According to r²SCAN, Rb$_{3}$Zn$_{2}$PdF$_{9}$ (P-3m1) has a d$_{NN}$(Zn–F) of 2.03 Å, a d$_{NN}$(Pd–F) of 2.18 Å and a d$_{NN}$(Rb–F) of 2.93 Å. According to r2SCAN+U, Rb2NaPu3O12 (R-3m) has a 4p orbital population per Rb atom (occupied states) of 6.0, a centre of gravity of the occupied Rb 4p states with respect to the top of the valence band of -9.46 eV, a 6d orbital population per Pu atom (occupied states) of 1.6, a centre of gravity of the occupied Pu 6d states with respect to the top of the valence band of -3.45 eV, a 5f orbital population per Pu atom (occupied states) of 4.8 and a centre of gravity of the occupied Pu 5f states with respect to the top of the valence band of -1.99 eV.